Calculated properties

At the r2SCAN level, La2Pd5Zn2 [P4/mmm] shows an ε_2^inter(0.5 eV) of 47, an ε_2^inter(0.75 eV) of 31, an ε_2^inter(1 eV) of 30, an ε_2^inter(1.25 eV) of 28, an ε_2^inter(1.5 eV) of 21 and an ε_2^inter(2 eV) of 13.
At the r2SCAN level, hexagonal Zr6RuSe2 [P-62m] shows an ε_2^inter(3 eV) of 15 and an ε_2^inter(5 eV) of 8.8.
According to r2SCAN, orthorhombic YPbSn [Cmcm] has an ε_2^inter(0.5 eV) of 86, an ε_2^inter(0.75 eV) of 49, an ε_2^inter(1 eV) of 33, an ε_2^inter(1.25 eV) of 23, an ε_2^inter(1.5 eV) of 22 and an ε_2^inter(2 eV) of 18.
At the r2SCAN level, CaCu3Si2 [C2/m] shows an ε_2^inter(0.5 eV) of 74, an ε_2^inter(0.75 eV) of 36, an ε_2^inter(1 eV) of 25, an ε_2^inter(1.25 eV) of 23, an ε_2^inter(1.5 eV) of 18 and an ε_2^inter(2 eV) of 9.8.
At the r2SCAN level, orthorhombic Zr5C4N [Immm] shows an ε_2^inter(3 eV) of 10 and an ε_2^inter(5 eV) of 11.
At the r2SCAN level, Ir2Zn3Sn2 [P63/mmc] shows an ε_2^inter(0.5 eV) of 89, an ε_2^inter(0.75 eV) of 42, an ε_2^inter(1 eV) of 29, an ε_2^inter(1.25 eV) of 15, an ε_2^inter(1.5 eV) of 10 and an ε_2^inter(2 eV) of 9.2.
According to r2SCAN, tetragonal VMoRu2 [P4/mmm] has an ε_2^inter(0.5 eV) of 53, an ε_2^inter(0.75 eV) of 50, an ε_2^inter(1 eV) of 58, an ε_2^inter(1.25 eV) of 77, an ε_2^inter(1.5 eV) of 56 and an ε_2^inter(2 eV) of 40.
At the r2SCAN+rVV10 level, orthorhombic Ca4Pt [Cmce] shows an ε_2^inter(3 eV) of 2.1 and an ε_2^inter(5 eV) of 2.9.